When the $\mathrm{Fe_{Al}}$ defect in Nb$_{2}$WAlC$_{2}$ in No. 186 (sublattice concentration 1/8) is calculated with r²SCAN, the lattice constant a is 3.075 Å, the lattice constant c is 19.04 Å, the mean distance from the doped site to its 12 nearest neighbours is 2.953 Å and the change in volume per atom is -0.173 %.

We ran r²SCAN on a (001) slab of NpB$_{12}$ in No. 225 (11.1 Å thick layer) and found that its surface energy is 3.92 J/m².

When the $\mathrm{P_{Se}}$ defect (next to 4 Ca and 2 Y) in Ca$_{4}$YSe$_{5}$ in No. 87 (sublattice concentration 1/15) is calculated with HSEsol, the density of states within about 0.4 eV of the Fermi level is 0.170 states/eV per atom.

We ran r²SCAN on a (10-10) slab of MnNiSe$_{2}$ in No. 164 (6.3 Å thick layer) and found that its work function is 5.35 eV.

When a (001) slab of BaSe$_{3}$ in No. 63 (8.8 Å thick layer) is calculated with vdW-DF3-opt1, the electron affinity is 3.85 eV.

We ran HSE on YPd$_{2}$Si in No. 194 and found that its density of states within about 0.4 eV of the Fermi level is 0.375 states/eV per atom.

We ran GGA-PBEsol on La$_{2}$RhCo$_{3}$As$_{4}$ in No. 21 and found that its density of states within about 0.4 eV of the Fermi level is 0.623 states/eV per atom, its spin polarisation near the Fermi level is 4.89 % and its largest spin moment on one atom is 0.719 μB.

We ran r²SCAN on Cu$_{3}$Pd$_{3}$In$_{2}$SnSb in No. 6 and found that its density of states within about 0.4 eV of the Fermi level is 0.289 states/eV per atom and its energy of mixing from Cu6In2SnSb and Pd6In2SnSb in the Pmm2 structure is -54.73 meV/atom.

When a neutral P vacancy (site 1 of 3) in Al4B3P3As4 in R3m (56-atom cell, from the pure elements) is calculated with BEEF-vdW (remark: doubtful: it includes the strain energy of another functional's geometry), the formation energy is 3.44 eV.

When Ti$_{3}$Ni$_{3}$Ge$_{2}$Si in No. 189 is calculated with PET-OMat-S (machine-learned potential), the volume is 13.7 Å³ per atom.

We ran HSE on a (101) slab of Nb$_{5}$Ir$_{4}$Pd in No. 123 (5.6 Å thick layer) and found that its density of states within about 0.2 eV of the Fermi level is 0.850 states/eV per atom.

We ran r²SCAN+D3(BJ)-ATM on Cs$_{3}$TaO$_{4}$ in No. 121 and found that its mean electron effective mass is 0.48 electron masses.

When a thin (10-10)-oriented layer of MgY$_{3}$N (film thickness ~8 Å, {211}-oriented with respect to the parent cubic axes, La in place of the outermost Y) is calculated with GGA-PBEsol, the work function is 2.64 eV.

We ran HSE06+D3(BJ) on a two-dimensional (2D) nanosheet of FeRhSe$_{2}$ in No. 115 (1-layer slab) and found that its density of states within about 0.2 eV of the Fermi level is 0.300 states/eV per atom.

When the neutral $\mathrm{V_{Se}}$ defect in Y$_{4}$SiSeS$_{2}$ in No. 10 (32-atom supercell) is calculated with optB88-vdW, the density of states within about 0.4 eV of the Fermi level is 0.364 states/eV per atom.

When the neutral $\mathrm{V_{F}}$ defect in α-PbO2-type MnF$_{2}$ (in the fluorine-rich limit, using a cell of 24 atoms) is calculated with HSE, the formation energy is 5.89 eV.